Calculated properties

r2SCAN+rVV10 and r2SCAN run on Ba3SnS4 (space group Pmm2) finished: single-crystal elastic constant C44 = 4.4 GPa, single-crystal elastic constant C55 = 41.9 GPa, single-crystal elastic constant C66 = 17.7 GPa
r2SCAN+rVV10 run on Zn2P2S6 (space group C2/m), temperature: 300 K finished: phonon frequency at which cumulative κ_lat reaches 50% of the total = 36 1/cm, phonon frequency at which cumulative κ_lat reaches 90% of the total = 110 1/cm
r2SCAN+U and HSE06 run on La3MoO7 (space group P212121) (remark: signs depend on the cell's orientation) finished: e14 = 0.08 C/m2, e25 = -0.19 C/m2, e36 = 0.17 C/m2
r2SCAN with spin–orbit coupling run on Cs2Pd3S4 (space group Fmmm) (remark: The undoped crystal's own electrons and holes change the coefficient by 10 μV/K or more up to 10¹⁸ per cm³ at 900 K, and the second set's often at heavier doping and lower temperature too. Those values hang on the gap, and on giving electrons and holes the same relaxation time. r2SCAN usually makes a gap too narrow. HSE06 gives these bands a gap of 2.35 eV) finished: intrinsic a-axis conductivity normalised by the relaxation time τ at 900 K = 0.0021 ×10¹⁸ per Ω m s, intrinsic b-axis conductivity normalised by the relaxation time τ at 900 K = 0.0015 ×10¹⁸ per Ω m s, intrinsic c-axis conductivity per unit relaxation time (σc/τ) at T = 900 K = 0.00076 ×10¹⁸ per Ω m s
HSE06 with spin–orbit coupling run on AgScS2 (space group P-3m1), electron carriers finished: S at carrier concentration 1e+18 cm⁻³ and T = 600 K = -635 μV/K, S at carrier concentration 1e+19 cm⁻³ and T = 600 K = -438 μV/K, S at carrier concentration 1e+20 cm⁻³ and T = 600 K = -247 μV/K, S at carrier concentration 1e+21 cm⁻³ and T = 600 K = -99 μV/K
r2SCAN+U run on YFe(AsO4)2 (space group I-4m2) (remark: without LO-TO splitting) finished: highest phonon wavenumber at q = 0 (without LO–TO splitting) = 930 1/cm
HSE06 with spin–orbit coupling run on In2SnS (space group I-42d), electron carriers finished: S at carrier concentration 1e+18 cm⁻³ and T = 600 K = -156 μV/K, S at carrier concentration 1e+19 cm⁻³ and T = 600 K = -77 μV/K
DFT (r2SCAN) run on double perovskite Ca2LuNbO6 finished: single-axis rms displacement u_rms (Ca, 0 K) = 0.049 Å, single-axis rms displacement u_rms (Lu, 0 K) = 0.029 Å, single-axis rms displacement u_rms (Nb, 0 K) = 0.031 Å, single-axis rms displacement u_rms (O, 0 K) = 0.058 Å
DFT (r2SCAN) run on BaTi6O13 (space group P-1), temperature: 300 K finished: wavenumber below which modes carry 50% of the heat in a polycrystal with 100 nm grains = 62 1/cm, wavenumber below which modes carry 90% of the heat in a polycrystal with 100 nm grains = 267 1/cm
PBEsol with spin–orbit coupling run on WRu3 (space group P-6m2) finished: superconducting Tc for a Coulomb pseudopotential of 0.10 = 8.7 K, superconducting Tc for a Coulomb pseudopotential of 0.16 = 4.8 K
PBEsol with spin–orbit coupling run on half-Heusler MgPtSb (space group F-43m) finished: temperature coefficient of resistivity at 300 K = 0.35 % per K, resistivity ρ at T = 77 K = 2.4 μΩ·cm, 300 K resistivity of a 8 nm line along the most conductive of the three axes = 25 μΩ·cm, current-weighted carrier mean free path ℓ (300 K) = 10 nm, τ_Drude (300 K) = 12 fs, κel at 300 K from the Wiedemann–Franz relation = 57 W/m·K
r2SCAN with spin–orbit coupling run on ordered Bi2Te2.5Se0.5 (space group C2/m), p-type conduction (remark: The undoped crystal's own electrons and holes change the coefficient by 10 μV/K or more up to 10²¹ per cm³ at 300 K, up to 10²¹ at 600 K and up to 10²¹ at 900 K, and the second set's often at heavier doping and lower temperature too. Those values, of which some even have their sign reversed, hang on the overlap, and on giving electrons and holes the same relaxation time. r2SCAN can close a real gap. HSE06 gives these bands no gap) finished: S at carrier concentration 1e+18 cm⁻³ and T = 300 K = -15 μV/K, S at carrier concentration 1e+19 cm⁻³ and T = 300 K = -15 μV/K, S at carrier concentration 1e+20 cm⁻³ and T = 300 K = -10 μV/K, S at carrier concentration 1e+21 cm⁻³ and T = 300 K = 26 μV/K
DFT (r2SCAN) run on olivine LiMgPO4, temperature: 300 K finished: median phonon MFP for thermal transport = 20 nm, v_median of heat-carrying phonons = 4.3 km s⁻¹, median phonon scattering time for heat-carrying modes = 4.2 ps
DFT (r2SCAN) run on ZnGa4As4S (space group R3m) finished: phonon contribution to the Helmholtz free energy (T = 50 K) = 34 meV atom⁻¹, phonon contribution to the Helmholtz free energy (T = 100 K) = 30 meV atom⁻¹, phonon contribution to the Helmholtz free energy (T = 200 K) = 12 meV atom⁻¹, phonon contribution to the Helmholtz free energy (T = 298 K) = -16 meV atom⁻¹, phonon contribution to the Helmholtz free energy (T = 600 K) = -146 meV atom⁻¹, phonon contribution to the Helmholtz free energy (T = 1000 K) = -376 meV atom⁻¹
r2SCAN with spin–orbit coupling run on SrLaAl3O7 (space group Cmm2), p-type conduction (remark: The holes are so heavy that they may hop rather than move in bands, which the calculation assumes) finished: S at carrier concentration 1e+18 cm⁻³ and T = 600 K = 801 μV/K, S at carrier concentration 1e+19 cm⁻³ and T = 600 K = 602 μV/K, S at carrier concentration 1e+20 cm⁻³ and T = 600 K = 404 μV/K, S at carrier concentration 1e+21 cm⁻³ and T = 600 K = 208 μV/K
r2SCAN+rVV10 run on SnTe (space group Pnma), temperature: 300 K finished: phonon frequency at which cumulative κ_lat reaches 50% of the total = 35 1/cm, phonon frequency at which cumulative κ_lat reaches 90% of the total = 110 1/cm